Computed values

HSE06-D3(BJ)//r2SCAN+rVV10 predicts that the reaction Si-H* + Ir(acac)3 → Si-Ir(acac)2* + Hacac (ligand exchange on a hydrogen-ended surface) on dimerized Si(100)-(2×1), θ(H) = 1 ML, one H on every dimer atom (A = 1.18 nm² per surface cell) (remark: not checked against measurements; a structure isn't fully relaxed) has an adsorption energy before reaction (negative if bound) of -0.85 eV, a reaction energy (from the separated reactants to the separated products) of 0.40 eV, a reaction energy (from the separated reactants to the separated products, at the best site found) of -0.57 eV and a reaction energy (from the separated reactants to the adsorbed products, before desorption) of -0.45 eV.

harmonic transition-state theory on rev-vdW-DF2 gives the surface reaction Mo(NH3)I(ads) → MoI(ads) + NH3(ads) on Mo/N-terminated β-Mo2N(001) (remark: this method missed its lab check on barriers; the program warned about an electronic state) a log10 of the backward rate constant in s⁻¹ (300 °C, per site at unit coverages) of 7.1.

r2SCAN on HSE06 geometries predicts that a vacancy on the arsenic sublattice (VAs) in GaAs (charge +2, spin 1/2, about C3v symmetry, nucleus: Ga with 3 As at 2.40 Å, 4.5 Å from the atom with the most spin) (remark: this charge is never the stable one; the isotropic part lacks core polarization; in a test radical the isotropic part was over 25% off the all-electron value) has an isotropic ⁶⁹Ga hyperfine coupling a of 20.7 MHz and an axial ⁶⁹Ga hyperfine coupling b (A∥ = a + 2b) of 14.1 MHz.

RPBE ΔSCF on r2SCAN+rVV10 geometries predicts that a surface Ir atom (bonded to O and 9 Ir, and to O of the adsorbate; 1.1 Å below the adsorbate-free surface's top heavy atom; one of 2 alike) beside intact adsorbed O2 on Ir(111) surface with a 1/4 ML (2×2) oxygen overlayer in fcc hollow sites (adsorbed at an areal density of 0.98/nm²) has a core-level Ir 4f7/2 binding energy (from the Fermi level, calibrated to one measured line) of 60.98 eV and a core-level Ir 4f7/2 binding-energy shift (relative to the substrate's own line) of 0.18 eV.

harmonic transition-state theory on r2SCAN+rVV10//rev-vdW-DF2 gives the reaction Cu(dmap)2* → Cu(dmap)* + dmap* on Cu(111) (dmap: 1-dimethylamino-2-propoxide) (remark: the same calculation in rev-vdW-DF2 missed its lab check on barriers; the saddle has no imaginary mode on a rigid slab) a log10 of the forward rate constant in s⁻¹ (200 °C) of 10.6, a log10 of the forward rate constant in s⁻¹ (300 °C) of 10.9, a log10 of the forward rate constant in s⁻¹ (400 °C) of 11.1, a log10 of the backward rate constant in s⁻¹ (300 °C, per site at unit coverages) of 5.3 and a log10 of the reaction probability per collision from the gas (300 °C) of 0.0.

ωB97X-D3(BJ) gives gaseous BF3(NCMe)⁺ (doublet, in loosely held pieces, cation of: (acetonitrile)trifluoroboron) a zero-point energy of 1.525 eV.

PBE0-D3(BJ)//ωB97X-D3(BJ) predicts that the gas-phase dissociative electron attachment e⁻ + c-C4F8 → c-C4F7⁻ + F (parent molecule: octafluorocyclobutane) (remark: not checked against measurements) has a thermochemical threshold energy at 0 K of 1.70 eV.

RPBE//r2SCAN+rVV10 predicts that the reaction MoCl5 → MoCl4* + Cl* on bare TiC(100) (1.21 nm² cell) (remark: r2SCAN+rVV10 missed its lab check on barriers) has an activation barrier (from the adsorbed state) of 0.96 eV and a transition-state energy (relative to the separated reactants) of -1.11 eV.

harmonic free energies on RPBE//rev-vdW-DF2 predicts that the NO overlayer on C54 TiSi2(131) (mixed Si/Ti termination, a < b < c) (in-plane cell area 1.11 nm²) (remark: not checked against measurements; rough, and ignores reactions) has an equilibrium coverage (300 °C, under 10 Pa of NO) of 3.6 per nm² and an equilibrium coverage (400 °C, under 10 Pa of NO) of 3.6 per nm².

PBE0-D3(BJ) gives gaseous InH2(CF3) a dipole moment of 2.66 D, a HOMO energy of -8.18 eV, a computed HOMO-LUMO gap of 5.86 eV, a zero-point energy of 64.6 kJ/mol, a standard entropy at 298 K of 356 J/(mol K) and a harmonic wavenumber of the strongest infrared band of 1156 cm-1.

transition-state theory on HSE06-D3(BJ)//r2SCAN+rVV10 predicts that the reaction HfCl4 → HfCl3* + Cl* (dissociative adsorption) on InP(110) surface, no adsorbates or surface termination groups (A = 1.47 nm² per surface cell) (remark: r2SCAN+rVV10 missed its lab check on barriers) has a log10 of the rate constant of crossing the barrier in s⁻¹ (from the adsorbed state, 100 °C) of 6.5, a log10 of the rate constant of crossing the barrier in s⁻¹ (from the adsorbed state, 200 °C) of 7.8, a log10 of the rate constant of crossing the barrier in s⁻¹ (from the adsorbed state, 300 °C) of 8.7 and a log10 of the rate constant of crossing the barrier in s⁻¹ (from the adsorbed state, 400 °C) of 9.3.

DFT (r2SCAN) predicts that hexagonal close-packed ruthenium (10-10) with a thin melt-quenched Si3N4 cap layer (coverage 46 atoms/nm², average of 2 configurations, top two substrate layers 0.78 Å apart as cut, 92 Å² surface cell) (remark: a learned potential made the layer) has a mean Ru-N bond length between added atoms and the substrate of 2.06 Å and a mean Ru-Si bond length between added atoms and the substrate of 2.68 Å.

r2SCAN+rVV10 predicts that Na substituting for Pb at the 180° domain wall on (100) in tetragonal PbTiO3 (biaxially clamped to SrTiO3 along a and b, defect charge state -1, located at (0, 0, 0) of the paraelectric parent cell, periodic wall area 65 Å² per defect) has a shortest bond of Na (at its best place at the wall) of 2.61 Å, a Bader charge of Na (at its best place at the wall) of 0.90 e, a shortest bond of Na (in its preferred domain) of 2.52 Å and a Bader charge of Na (in its preferred domain) of 0.90 e.

RPBE on r2SCAN geometries predicts that dissolved Mn in NiAl (space group Pm-3m) (rich limits set by the pure elements or spontaneous vacancies, ignoring other compounds) (remark: the same calculation in r2SCAN missed its lab check; this route is in doubt) has an equilibrium activation energy of diffusion by Ni vacancies, from its most stable site (Ni-rich) of 4.90 eV and an equilibrium activation energy of diffusion by Ni vacancies, from its most stable site (Al-rich) of 2.39 eV.

transition-state theory on r2SCAN+rVV10 gives the reaction O-H* + HfCp2Cl2 → O-Hf(C5H5)Cl2* + CpH (HfCp2Cl2 = dichlorobis(cyclopentadienyl)hafnium) at a full inhibitor layer of (dimethylamino)trimethylsilane (bound by SiMe3(NMe2) + H* → SiC3H9* + C2H7N; 2.5 per nm²) on amorphous HfO2 with 6.7 OH/nm² (A = 1.19 nm², P = 10 Pa) (remark: not checked against measurements; from a constrained structure, not a true saddle; one patch of a glass that a learned potential made; other bonds change too; with estimated vibrations) a log10 of the net rate per site in s⁻¹, ignoring competing reactions (150 °C) of -27.4, a log10 of the net rate per site in s⁻¹, ignoring competing reactions (250 °C) of -22.6 and a log10 of the net rate per site in s⁻¹, ignoring competing reactions (350 °C) of -19.3.

PBEsol on HSE06 geometries gives a vacancy of O next to a vacancy of Si in Si2N2O (space group Cmc21) (charge -1, spin 1/2, about C1 symmetry, nucleus: Si with 3 N at 1.63 to 1.78 Å and 1 O at 1.67 Å, 4.45 Å from the atom with the most spin) a net spin on the atom (in its Voronoi cell) of 0.009 electrons.